DFT results

Formula	Symmetry	System	Functional	DOS within ~0.4 eV of E_F [states/eV per atom]
Ta3Nb2TiC6	P1	-	r2SCAN+SOC	0.318
Pd5Se2	P-1	phosphorus-on-selenium substitution (P_Se), 1 of 8 replaced	DFT (PBEsol)	0.605
NiAs-type scandium monotelluride	-	magnesium-on-scandium substitution (Mg_Sc), Mg doping level: 25%	SCAN	0.635
Au4Ag	I4/mmm	-	DFT (PBEsol)	0.253
SrAu4CuGa2	R-3m	cadmium-on-copper substitution (Cd_Cu), 1 of 4 replaced	SOGGA	0.348
Mg3RuRh2Sn3	P-62m	-	DFT (PBEsol)	0.482
La2YPt2	P4/mbm	neutral interstitial lanthanum (La_i), 30-site supercell	DFT (r2SCAN)	0.854
tantalum disilicide	P3212	lead-on-silicon substitution (Pb_Si), 1 of 18 replaced	MN15-L	0.278